DFT results

YScInGa (space group P4mm, tetragonal) | r²SCAN | states at the Fermi level 0.55 per eV per atom
AgMnO3 (space group Cmmm, orthorhombic) | r2SCAN+U | states at the Fermi level 0.28 per eV per atom
LaCu6P2 (space group P4/mmm, tetragonal) | r²SCAN | states at the Fermi level 0.37 per eV per atom
AgZnGa6 (space group C2/m, monoclinic) | r²SCAN | states at the Fermi level 0.31 per eV per atom
TiTaSe4 (space group P2/m, monoclinic) | r2SCAN+rVV10 | states at the Fermi level 0.38 per eV per atom
ErFe2B2 (space group I4/mmm, tetragonal) | r²SCAN | states at the Fermi level 0.29 per eV per atom
LaPd5In2 (space group Immm, orthorhombic) | r²SCAN | states at the Fermi level 0.39 per eV per atom
FeNi3Cu4 (space group C2/m, monoclinic) | r²SCAN | states at the Fermi level 0.56 per eV per atom
Y3Cu4Al7 (space group C2/m, monoclinic) | r²SCAN | states at the Fermi level 0.36 per eV per atom
Ce6Pd6P17 (space group I-43m, cubic) | r²SCAN | states at the Fermi level 0.25 per eV per atom
Ni5AuGa4 (space group P4/mmm, tetragonal) | r²SCAN | states at the Fermi level 0.45 per eV per atom
MnFeAl (space group I4mm, tetragonal) | r²SCAN | states at the Fermi level 1.09 per eV per atom